Calculated properties

[LDA] GeSi9C2 (#25), +0.8% uniaxial strain along [100]: density of states within about 0.4 eV of the Fermi energy = 0.066 states/eV per atom
[PBEsol] KScGeBr3Cl3 (#1): Debye temperature derived from elastic moduli = 141.2 K
[r2SCAN] Rb2MoCl4Br2 (#139): largest atomic spin magnetic moment = 1.503 μB
[B3LYP+SOC] CsAgC2 (#123): lowest q = 0 optical phonon frequency ν_opt (minus sign if imaginary) = 32.93 1/cm